{"compound": "IrAlO4", "space_group": "#109", "method": "r2SCAN meta-GGA", "density of states within about 0.4 eV of the Fermi energy [states/eV per atom]": 0.296}
{"compound": "Fe8Co3Ni", "space_group": "#12", "method": "HSE06 hybrid DFT", "density of states within about 0.4 eV of the Fermi energy [states/eV per atom]": 0.273, "spin polarization near the Fermi level [%]": -15.93, "highest spin magnetic moment among all atomic sites [μB]": 3.254}